First-principles data

The (103) surface of ThPd2Ge2 (#139) was studied in RPBE, where its hydrogen adsorption energy calculated with the RPBE functional equals 0.01 eV, its E_ads of CO (RPBE) equals -0.80 eV and its ΔE_H* − ΔE_CO* from RPBE equals 0.81 eV.
The (001) surface of Tb2Cu7Ga3 (#10) was studied in RPBE, where its hydrogen adsorption energy calculated with the RPBE functional equals -0.23 eV, its E_ads of CH3 (RPBE) equals 0.64 eV and its ΔE_H* − ΔE_CH3* from RPBE equals -0.87 eV.
Within RPBE, the (103) surface of ThCu2Ge2 (I4/mmm) is found to have a hydrogen adsorption energy calculated with the RPBE functional of 0.15 eV, an E_ads of CH3 (RPBE) of 1.02 eV and a ΔE_H* − ΔE_CH3* from RPBE of -0.87 eV.
Within RPBE, the (001) surface of ThRuSi (P4/nmm) is found to have a hydrogen adsorption energy calculated with the RPBE functional of -0.23 eV.
The (001) surface of Mg6Rh4Pt2Al (I4/mmm) was studied in RPBE, where its hydrogen adsorption energy calculated with the RPBE functional equals -0.17 eV, its E_ads of CO (RPBE) equals -0.33 eV and its ΔE_H* − ΔE_CO* from RPBE equals 0.16 eV.
The (111) surface of ThUAl4 (#216) was studied in RPBE, where its hydrogen adsorption energy calculated with the RPBE functional equals -0.34 eV.
Within RPBE, the (011) surface of Zr2GeAs3 (#26) is found to have a hydrogen adsorption energy calculated with the RPBE functional of -0.48 eV.
Within RPBE, the (001) surface of V4ZnGe2Si (#140) is found to have a hydrogen adsorption energy calculated with the RPBE functional of -0.58 eV.
The (021) surface of Hf3WC4 (Cmmm) was studied in RPBE, where its hydrogen adsorption energy calculated with the RPBE functional equals 0.11 eV, its nitrogen adsorption energy calculated with the RPBE functional equals 0.01 eV and its RPBE adsorption energy difference E_ads(H) − E_ads(N) equals 0.09 eV.
Within RPBE, the (001) surface of Mg2Hf3Pd2 (#139) is found to have a hydrogen adsorption energy calculated with the RPBE functional of -0.10 eV, an E_ads of CO (RPBE) of -0.54 eV and a ΔE_H* − ΔE_CO* from RPBE of 0.44 eV.
Within RPBE, the (001) surface of ThU3Re8 (#8) is found to have a hydrogen adsorption energy calculated with the RPBE functional of -0.79 eV.
The (001) surface of Nd4Ni2PbSb3 (Cmm2) was studied in RPBE, where its hydrogen adsorption energy calculated with the RPBE functional equals -0.07 eV, its E_ads of CH3 (RPBE) equals 1.21 eV and its ΔE_H* − ΔE_CH3* from RPBE equals -1.27 eV.
Within RPBE, the (131) surface of LaCoSi2 (#63) is found to have a hydrogen adsorption energy calculated with the RPBE functional of -0.23 eV, a nitrogen adsorption energy calculated with the RPBE functional of -0.78 eV and a RPBE adsorption energy difference E_ads(H) − E_ads(N) of 0.55 eV.
Within RPBE, the (10-11) surface of NpAu2 (P6/mmm) is found to have a hydrogen adsorption energy calculated with the RPBE functional of 0.02 eV, an E_ads of CO (RPBE) of -0.54 eV and a ΔE_H* − ΔE_CO* from RPBE of 0.56 eV.
Within RPBE, the (001) surface of UCoSb2 (P4/nmm) is found to have a hydrogen adsorption energy calculated with the RPBE functional of 0.36 eV, an E_ads of CO (RPBE) of -0.81 eV and a ΔE_H* − ΔE_CO* from RPBE of 1.17 eV.
The (10-10) surface of hexagonal Pd2As was studied in RPBE, where its hydrogen adsorption energy calculated with the RPBE functional equals -0.01 eV, its sulfur adsorption energy calculated with the RPBE functional equals -0.59 eV and its RPBE adsorption energy difference E_ads(H) − E_ads(S) equals 0.58 eV.